First-principles data

Calculations on TaMoN(001) (P4/nmm) grown on ZrN(100) (Fm3̄m) with r²SCAN+rVV10 yield an ideal work of separation of 1.38 J/m², a minimum interfacial distance of 2.27 Å and a contact potential difference Φ(film) − Φ(substrate) of 0.59 eV.
With r²SCAN+rVV10, we obtain for Pm-3m Sr3SnO(100) on Pm-3m ScPt3(100) an ideal work of separation of 2.46 J/m², a minimum interfacial distance of 2.90 Å and a contact potential difference Φ(film) − Φ(substrate) of -2.25 eV.
Calculations on an Al₀.₇₅Ga₀.₂₅Sb/AlAs₀.₂₅Sb₀.₇₅ heterostructure, (001) orientation, at the in-plane lattice constant of GaSb with HSE06 + SOC yield an electron barrier from the first layer into the second layer of -0.194 eV, a hole barrier from the first layer into the second layer of 0.224 eV, a theoretical bandgap of the first layer of 1.350 eV and a theoretical bandgap of the second layer of 1.380 eV.
Calculations on Pm-3m SrMg(111) on R-3m Al4C3(0001) with r²SCAN+rVV10 (remark: this method failed a lab check: work of separation) yield an ideal work of separation of 1.24 J/m².
With r²SCAN+rVV10, we obtain for I4/mmm MoSi2(001) on Fm-3m SrSe(100) (remark: this method failed a lab check: work of separation) an ideal work of separation of 0.77 J/m².
With r²SCAN with HSE06 band edges, we obtain for a film of NiAs on diamond(001) (remark: this method failed its lab check) an Ec − EF at the interface of 4.55 eV and an EF − Ev at the interface of 0.74 eV.
Calculations on the SrSiO₃(101̄) (C2/c)/CdS(112̄0) (P6₃mc) heterojunction with r²SCAN+rVV10 with HSE06 band edges yield a hole barrier from the film into the substrate of -2.12 eV and an electron barrier from the substrate into the film of 2.15 eV.
With r²SCAN, we obtain for a film of Nb₃Os on Si(110) an interface energy per unit area of 0.25 J/m².
Calculations on V3Si on InP(110) with r²SCAN with HSE06 band edges (remark: this method failed a lab check: a barrier's change between two contacts on one III–V crystal; this method failed a lab check: a barrier's change between two nitrides or other such compounds on Si or Ge) yield an Ec − EF at the interface of 0.38 eV and an EF − Ev at the interface of 0.95 eV.
Calculations on the BaF₂(110)–Ir(111) interface with r²SCAN+rVV10 (remark: this method failed a lab check: a work of adhesion's change between two substrates) yield an ideal work of separation of 0.52 J/m², a work of adhesion (limited to the metal's work of cohesion) of 0.52 J/m² and a Young's contact angle of 145 deg.
With r²SCAN+rVV10, we obtain for La₂Hf₂O₇(110) (Fd3̄m) grown on SrMg₂As₂(0001) (P3̄m1) an ideal work of separation of 0.86 J/m², a minimum interfacial distance of 1.99 Å and an interface dipole Δ of -0.92 eV.
Calculations on C in place of As at the interface of In0.25Ga0.75As on GaAs(001) (1.56×10¹⁴ per cm²) with r²SCAN yield an impurity segregation energy (interface minus bulk GaAs) of -0.10 eV, an impurity segregation energy (interface minus bulk In₀.₂₅Ga₀.₇₅As) of 0.02 eV and an impurity energy difference (In₀.₂₅Ga₀.₇₅As bulk minus GaAs bulk) of -0.12 eV.
Calculations on Pm-3m HoRh(110) on P63/mmc Zr(10-11) with r²SCAN+rVV10 yield an ideal work of separation of 3.06 J/m², a minimum interfacial distance of 2.55 Å and a contact potential difference Φ(film) − Φ(substrate) of -0.07 eV.
Calculations on the InSe(0001) (R3m)/Al₂O₃(100) (C2/m) heterojunction with r²SCAN+rVV10 with HSE06 band edges yield a hole barrier from the film into the substrate of 2.23 eV and an electron barrier from the substrate into the film of -3.28 eV.
With r²SCAN+rVV10, we obtain for FePt(100) (P4/mmm) grown on BP(110) (F4̄3m) a minimum interfacial distance of 2.14 Å and an interface dipole Δ of -0.61 eV.
With r²SCAN+rVV10, we obtain for the Ta₂O₅(111)–RuAl(110) interface (remark: this method failed its lab check) an ideal work of separation of 1.34 J/m², a work of adhesion (limited to the metal's work of cohesion) of 1.34 J/m² and a Young's contact angle of 120 deg.
Calculations on the ZrSi(111) (Cmcm)/HfS₂(0001) (P3̄m1) interface with r²SCAN+rVV10 with HSE06 band edges (remark: this method failed a lab check: a barrier's change between two metals on one substrate) yield an Ec − EF at the interface of 0.24 eV and an EF − Ev at the interface of 1.61 eV.
Calculations on CuAl₂(110) (I4/mcm) grown on Cs₂S₃(110) (Cmc2₁) with r²SCAN+rVV10 (remark: this method failed a lab check: work of separation) yield an ideal work of separation of 0.67 J/m².
Calculations on a-ZrO₂ covered by IrNi with r²SCAN with HSE06 band edges (remark: a learned potential made the glass; doubtful) yield an EF − Ev at the interface of 3.254 eV.
With r²SCAN, we obtain for a film of ScGa on BeTe(001) an interface energy per unit area of -0.45 J/m².
With r²SCAN+rVV10 with HSE06 band edges, we obtain for the rutile-type GeO₂(110)–Pt(001) interface an Ec − EF at the interface of 1.02 eV.
With r²SCAN+rVV10, we obtain for ZnAs(100) (Pbca) grown on Bi₄Ge₃O₁₂(100) (I4̄3d) an ideal work of separation of 0.85 J/m², a minimum interfacial distance of 1.80 Å and an interface dipole Δ of -0.38 eV.
With r²SCAN with HSE06 band edges, we obtain for a film of ZrRuSi on CdZnTe₂(001) (remark: this method failed its lab check) an Ec − EF at the interface of 0.75 eV and an EF − Ev at the interface of 0.73 eV.
Calculations on La₂Hf₂O₇(110) (Fd3̄m) grown on PtO₂(010) (Pnnm) with r²SCAN+rVV10 yield an ideal work of separation of 1.19 J/m², a minimum interfacial distance of 1.97 Å and an interface dipole Δ of -2.23 eV.
With r²SCAN, we obtain for a film of NiAs on GaN(0001̄) an interface energy per unit area of 1.49 J/m².
With r²SCAN, we obtain for CuAl on GaN(10-10) an interface energy per unit area of -0.53 J/m².
Calculations on CuBS₂(101) (I4̄2d) grown on ZrO₂(001) (P4₂/nmc) with r²SCAN+rVV10 yield an ideal work of separation of 0.74 J/m², a minimum interfacial distance of 1.94 Å and an interface dipole Δ of -0.04 eV.
With r²SCAN+rVV10 with HSE06 band edges, we obtain for the Fe(110) (Im3̄m)/YN(100) (Fm3̄m) interface (remark: this method failed a lab check: a barrier's change between two metals on one substrate) an Ec − EF at the interface of -0.19 eV and an EF − Ev at the interface of 1.25 eV.
With r²SCAN+rVV10, we obtain for La(0001) (P6₃/mmc) grown on Co(111) (Fm3̄m) an ideal work of separation of 3.27 J/m², a minimum interfacial distance of 2.57 Å and a contact potential difference Φ(film) − Φ(substrate) of -1.81 eV.
Calculations on a vertical Mo₀.₅W₀.₅Se₂/WSe₂ heterostructure of monolayers with HSE06 with r²SCAN's spin-orbit shift yield a theoretical bandgap of the bottom layer of 1.720 eV and a theoretical bandgap of the top layer of 1.759 eV.
With r²SCAN+rVV10 with HSE06 band edges, we obtain for an Au(111) contact to ML MoSi₂N₄ (remark: this method failed a lab check: a barrier's change between two contacts, against spectra) an Ec − EF at the interface of 0.832 eV and an EF − Ev at the interface of 1.545 eV.
Calculations on Co(0001) on BaWO4(001) (scheelite structure) with r²SCAN+rVV10 (remark: this method failed a lab check: a work of adhesion's change between two substrates) yield an ideal work of separation of 0.69 J/m², a work of adhesion (limited to the metal's work of cohesion) of 0.69 J/m² and a Young's contact angle of 137 deg.